| Formula | Symmetry | Case | Theory | Remark | Result |
|---|---|---|---|---|---|
| beta-Si3N4 | P6_3/m, No. 176 | point defect Pb_{Si}, charge state 0 | r²SCAN | such values missed their lab check | initial-state chemical shift of the nitrogen 1s binding energy for one atom 3.2 Å from the centre of the defect, referenced to the perfect lattice 0.23 eV; initial-state N 1s core-level binding-energy shift relative to the perfect crystal, averaged over 2 atoms 3.4 Å from the defect center 0.21 eV |
| Ga1 N1 | - | point defect O_{i}, charge state 0 | r²SCAN | such values missed their lab check | initial-state chemical shift of the nitrogen 1s binding energy for one atom 1.5 Å from the centre of the defect, referenced to the perfect lattice 0.60 eV; initial-state chemical shift of the nitrogen 1s binding energy for one atom 2.4 Å from the centre of the defect, referenced to the perfect lattice -0.27 eV; initial-state N 1s core-level binding-energy shift relative to the perfect crystal, averaged over 2 atoms 2.8 Å from the defect center -0.04 eV; initial-state N 1s core-level binding-energy shift relative to the perfect crystal, averaged over 2 atoms 3.0 Å from the defect center 0.06 eV; initial-state N 1s core-level binding-energy shift relative to the perfect crystal, averaged over 2 atoms 3.3 Å from the defect center 0.11 eV; initial-state chemical shift of the nitrogen 1s binding energy for one atom 3.6 Å from the centre of the defect, referenced to the perfect lattice -0.13 eV |
| wurtzite AlN | P63mc | Hg on Al's site, charge -1 | r²SCAN | such values missed their lab check | average initial-state N 1s core-level shift (CLS, binding-energy scale) from pristine bulk for 3 atoms in the shell 2.2 Å from the defect center, lower in value of the shell's 2 environments -0.85 eV; initial-state N 1s core-level binding energy shift relative to the pristine crystal for an atom 2.2 Å from the defect center (higher value of 2 inequivalent site types at that distance) -0.59 eV; initial-state chemical shift of the nitrogen 1s binding energy for one atom 3.2 Å from the centre of the defect, referenced to the perfect lattice -0.36 eV |